First-principles data

- monoclinic BaYNiO₄ (space group #14): r2SCAN+U density 5.58 g/cm3, energy relative to competing phases 143 meV atom⁻¹
- MnP-type IrSi: revTPSS density 13.21 g/cm3, Fermi-level density of states 0.38 per eV per atom; vs lab value: density = 13.067 g/cm³ (MnP type, X-ray density)
- chalcopyrite MgSiAs2 (space group I-42d): r2SCAN density 3.59 g/cm3, energy relative to competing phases -21 meV atom⁻¹, E_coh per atom 3.45 eV atom⁻¹
- trigonal Cu₃AsP (space group #164): r2SCAN+rVV10 density 6.64 g/cm3
- AgSbTeS (space group Pnma): vdW-DF3-opt2 density 5.86 g/cm3, energy relative to competing phases 75 meV atom⁻¹
- hexagonal Li₂₆AgBi₉ (space group #189): r2SCAN+rVV10 density 4.82 g/cm3, energy relative to competing phases 7 meV atom⁻¹, E_coh per atom 2.49 eV atom⁻¹
- monoclinic Zr₃Se₅ (space group #4): r2SCAN+rVV10 density 5.77 g/cm3, energy relative to competing phases -3 meV atom⁻¹, E_coh per atom 5.52 eV atom⁻¹, Fermi-level density of states 0.38 per eV per atom
- trigonal IrO₂(NO₂)(NO₃) (space group #149): r2SCAN+rVV10 density 4.46 g/cm3, energy relative to competing phases 140 meV atom⁻¹, E_coh per atom 4.02 eV atom⁻¹, Fermi-level density of states 0.27 per eV per atom
- trigonal SrYSnSb₃ (space group #164): r2SCAN+rVV10 density 5.75 g/cm3, energy relative to competing phases 29 meV atom⁻¹, E_coh per atom 3.88 eV atom⁻¹, Fermi-level density of states 0.21 per eV per atom
- orthorhombic Eu₂Y₂Se₅ (space group #63): r2SCAN density 5.76 g/cm3, energy relative to competing phases 24 meV atom⁻¹, E_coh per atom 5.05 eV atom⁻¹, Fermi-level density of states 0.25 per eV per atom
- monoclinic Cu₃Mn₂SbO₆ (space group #12): r2SCAN+U density 5.57 g/cm3, energy relative to competing phases 9 meV atom⁻¹
- cubic Mn₃AlC (space group #221): PBEsol density 6.38 g/cm3, energy relative to competing phases -8 meV atom⁻¹, Fermi-level density of states 0.67 per eV per atom